Co (Fm-3m) by DFT-r2SCAN → average energy of a set of vacancies 1.81 eV
MoIr2 intermetallic (Pnma, no. 62) by DFT-r2SCAN → volume 15 Å³ per atom
molybdenum boride Mo3B2 (P4/mbm, no. 127) by DFT-r2SCAN → compression modulus 315 GPa
Ti2Sn intermetallic (I4/mcm, no. 140) by DFT-PBEsol → calculated VBM–CBM gap 0.0 eV
thulium magnesium titanium oxide Tm2MgTiO6 (P21/c, no. 14) by DFT-HSE06 (remark: 4f levels left out) → calculated smallest valence-to-conduction band separation at the same k-point 5.15 eV
Ba2Ag(PO4)2 (C2/m) by r²SCAN+rVV10 → G 25 GPa, Young modulus 66 GPa
TmRhAl (Pnma) by DFT-r2SCAN (remark: 4f moments left out) → total magnetic moment per atom 0.0 μB/atom
thulium zirconium nitride Tm4ZrN5 (I4/m, no. 87) by DFT-r2SCAN → formation energy from the elements -2.1 eV atom⁻¹